Simulation summary

Q: What does PBEsol+U give for mullite-type SmMn<sub>2</sub>O<sub>5</sub>?
A: The electronic permittivity is 6.29, the lowest optical vibration at Γ is 101 cm⁻¹, the highest vibration at Γ, with the longitudinal shift is 688 cm⁻¹, the lowest polar vibration is 152 cm⁻¹ and the static birefringence is 0.49.

As measured, Cu2Se (fluorite, Fm-3m) has a band gap of 1.2 eV (300 K, direct, uncertain).
Q: What does HSE06 give for cuprous selenide [Pca2<sub>1</sub>]?
A: The theoretical least direct gap is 0.98 eV.

Q: What does r²SCAN give for Cd<sub>2</sub>ZnBr<sub>6</sub> [P-31m]?
A: The shear modulus is 7 GPa and the Young's modulus is 18 GPa.

Task: estimate the HSE06 result for Ca<sub>2</sub>PdV<sub>2</sub>O<sub>8</sub> [P-1].
Answer: theoretical least direct gap 3.42 eV and theoretical band gap with spin-orbit coupling 3.38 eV